Computed values

At the PBEsol on r2SCAN geometries level, the Cu vacancy at the intrinsic stacking fault on (111) in copper (Cu) (Fm-3m, No. 225) (remark: not checked against measurements) shows a ΔE_seg (site adjacent to the fault plane, nearest position, negative = segregation favored) of -0.004 eV.
According to RPBE on r2SCAN geometries, Al on Ru's site at the I2 stacking fault on (0001) in Ru (P63/mmc) (remark: not checked against measurements; the reference site may not be converged) has a ΔE_seg (site adjacent to the fault plane, nearest position, negative = segregation favored) of -0.383 eV.
At the PBEsol on rescaled r2SCAN geometries (VASP) level, Ti substituting for Si at the (0001) triple Shockley-type stacking fault, (5,3) in Zhdanov notation, in carborundum (SiC) (P6_3mc, No. 186) (4H polytype, Zhdanov notation read towards the Si face, charge state 0) (remark: not checked against measurements) shows an E_seg (site nearest the SF plane vs. bulk k site, negative = bound) of 0.055 eV and a segregation energy at the most favorable site near the fault (relative to the bulk cubic site, negative if bound) of 0.009 eV.
At the r2SCAN (VASP) level, P_Ge at the (111) intrinsic stacking fault in germanium (Ge) (Fd-3m, No. 227) (defect charge of +1) (remark: not checked against measurements) shows a ΔE_seg (site adjacent to the fault plane, nearest position, negative = segregation favored) of -0.024 eV.
According to PBEsol on rescaled r2SCAN geometries (VASP), substitutional Te on the As site at the (111) extrinsic stacking fault in gallium monoarsenide (GaAs) (F-43m, No. 216) (defect charge of +1) (remark: not checked against measurements; uncertain by about 0.005 eV from the potential step across the fault) has a dopant segregation energy at the site closest to the fault plane, taken from the side of the polar fault with the lower dopant energy, negative values meaning segregation is favored of -0.017 eV and a dopant segregation energy at the most favorable site near the fault, taken from the side of the polar fault with the lower dopant energy, negative values meaning segregation is favored of -0.033 eV.